DFT results

formula, system, theory, remark, shortest Al–Ni bond length between adsorbate and surface [Å], shortest aluminum-aluminum bond from adsorbate to surface [Å], internal Al-C bond length of the adsorbate [Å], internal C-H bond length of the adsorbate [Å]
Al(CH3) on Al/Ni-terminated NiAl(110) in the presence of preadsorbed CH (6.4 × 10¹⁴ cm⁻²), A = 0.94 nm², rev-vdW-DF2, the layer has a lower arrangement that the search missed, 2.54, 2.56, 1.96, 1.10